DFT results

Q: What does HSE give for H_i near the amorphous SiO2/amorphous InGaZnO4 interface, model 2 (3.5 Å from interface 2 in a-InGaZnO4, bonded to 1 O for q = +1 and to 1 Ga + 1 In for q = -1) (remark: one site in one model; one charge is only metastable; a charge may be bound only by the small cell; its depth differs with its charge; this method missed its lab check)?
A: The +1/0 trap level above the valence band edge of amorphous InGaZnO4 is 6.64 eV, the (+1/0) charge transition level below the CBM of amorphous InGaZnO4 is -4.01 eV, the +1/0 trap level above the valence band edge of amorphous SiO2 is 7.38 eV and the (+1/0) charge transition level below the CBM of amorphous SiO2 is 0.09 eV.